{"formula": "alpha-SnS", "sg": "Pnma", "case": "Be substituting for Sn, 1 in 16", "xc": "HSE", "energy of substitution [eV]": -0.56}
{"formula": "InVO4", "sg": "Cmcm, orthorhombic", "case": "Se_V center, 1 of 6 replaced", "xc": "HSE", "energy of substitution [eV]": 7.88}
{"formula": "BaSr2Ga2Al3", "sg": "P63/mmc, hexagonal", "case": "Tl_Ga center, 1 of 8 replaced", "xc": "r2SCAN+D3(BJ)-ATM", "energy of substitution [eV]": 0.27}
{"formula": "Pt2In3", "sg": "P-3m1, trigonal", "case": "Al_Pt center, 1 of 12 replaced", "xc": "SevenNet-l3i5 (machine-learned potential)", "energy of substitution [eV]": 1.19}
{"formula": "Zr3N2S", "sg": "P63/mmc", "case": "Br substituting for S, 1 in 6", "xc": "HSE", "remark": "doubtful: the cell isn't fully relaxed", "energy of substitution [eV]": 2.49}
{"formula": "Ta2NbVN4", "sg": "P-6m2, hexagonal", "case": "Mn_V center, 1 of 4 replaced", "xc": "GGA-PBEsol", "remark": "doubtful", "energy of substitution [eV]": 2.46}
{"formula": "TiAu2Al", "sg": "Fm-3m, cubic", "case": "Cu_Au center, 1 of 16 replaced", "xc": "GGA-PBEsol", "energy of substitution [eV]": 0.40}
{"formula": "MgAl2Se4", "sg": "P-42m, tetragonal", "case": "As_Se center, 1 of 16 replaced", "xc": "r²SCAN", "energy of substitution [eV]": 2.03}